{"formula": "ordered In₀.₅Al₀.₅Sb", "sg": "R3m", "case": "(0001) biaxial strain, ε = -2%", "xc": "HSE06", "calculated band gap [eV]": 0.98}